Calculated properties

With r2SCAN, we obtain for Na2HgO2 (sodium mercury oxide) (space group I4/mmm) a shear modulus G of 25 GPa and a modulus of elasticity in tension of 64 GPa.
Calculations on SrLaTi2O5F (space group Pmc21) with r2SCAN yield a shear modulus G of 65 GPa and a modulus of elasticity in tension of 168 GPa.
Calculations on intermetallic ThHf2Fe9 (space group R-3m) with r2SCAN yield a shear modulus G of 81 GPa and a modulus of elasticity in tension of 204 GPa.
With r2SCAN, we obtain for UCo2B (space group Cmcm) a shear modulus G of 37 GPa and a modulus of elasticity in tension of 103 GPa.
With r2SCAN, we obtain for CaTi4O9 (calcium titanium oxide) (space group P4/n) a shear modulus G of 45 GPa and a modulus of elasticity in tension of 100 GPa.
As measured, Fe2O3 (hematite, R-3c) has a shear modulus of 92.8 GPa (isotropic mean value for mineral) and a Young's modulus of 275 GPa. With r²SCAN+U+rVV10, we obtain for Fe2O3 (ferric oxide) (space group C2/m) a shear modulus G of 60 GPa and a modulus of elasticity in tension of 160 GPa.
In experiments on CoSi2 (Fm-3m), the Young's modulus is 160 GPa. With PBEsol, we obtain for fluorite-type cobalt disilicide a shear modulus G of 75 GPa and a modulus of elasticity in tension of 201 GPa.
With r²SCAN+rVV10, we obtain for Pb3InSe3Br (space group Pm-3m) a shear modulus G of 14 GPa and a modulus of elasticity in tension of 37 GPa.
With r²SCAN+U, we obtain for BaCuO2 (barium cuprate) (space group Cmcm) a shear modulus G of 27 GPa and a modulus of elasticity in tension of 72 GPa.
With r²SCAN+U, we obtain for Ni3MnO6 (space group R3) a shear modulus G of 108 GPa and a modulus of elasticity in tension of 276 GPa.
With r2SCAN, we obtain for KBaNbMoO6 (space group Fddd) a shear modulus G of 112 GPa and a modulus of elasticity in tension of 279 GPa.
With r2SCAN, we obtain for CdFe2OTe3 (space group Pmc21) a shear modulus G of 8 GPa and a modulus of elasticity in tension of 23 GPa.
Calculations on L12 Ni3Ge with r2SCAN yield a shear modulus G of 99 GPa and a modulus of elasticity in tension of 257 GPa.
Experimentally, TiO2 (phase not stated) has a shear modulus of 111 GPa. Experimentally, TiO2 (rutile, P42/mnm) has a Young's modulus of 283 GPa (ceramic). With r2SCAN, we obtain for TiO2 (space group Pnma) a shear modulus G of 23 GPa and a modulus of elasticity in tension of 52 GPa.
With r²SCAN+rVV10, we obtain for YRhO3 (space group Pnma) a shear modulus G of 79 GPa and a modulus of elasticity in tension of 211 GPa.
Calculations on BaNb5O8 (space group P4/m) with r2SCAN yield a shear modulus G of 93 GPa and a modulus of elasticity in tension of 239 GPa.
With r2SCAN, we obtain for Ti2W3C3 (titanium tungsten carbide) (space group C2/m) a shear modulus G of 163 GPa and a modulus of elasticity in tension of 414 GPa.
Calculations on Sb2B9N9 (space group P321) with r²SCAN+rVV10 yield a shear modulus G of 64 GPa and a modulus of elasticity in tension of 157 GPa.
With r2SCAN, we obtain for Mn3Sc2In6Al13O36 (space group Cm) a shear modulus G of 93 GPa and a modulus of elasticity in tension of 242 GPa.
Calculations on CrGe (space group P213) with r2SCAN yield a shear modulus G of 71 GPa and a modulus of elasticity in tension of 161 GPa.
With r2SCAN, we obtain for BaZr2O5 (barium zirconium oxide) (space group Cmmm) a shear modulus G of 73 GPa and a modulus of elasticity in tension of 191 GPa.
Calculations on ZnSnSb2 (zinc tin antimonide) (space group P-42c) with r²SCAN+rVV10 yield a shear modulus G of 27 GPa and a modulus of elasticity in tension of 68 GPa.
With r2SCAN, we obtain for Be5CN2 (space group R-3m) a shear modulus G of 65 GPa and a modulus of elasticity in tension of 176 GPa.
With r2SCAN, we obtain for CrRu3Si2 (space group P-3m1) a shear modulus G of 157 GPa and a modulus of elasticity in tension of 394 GPa.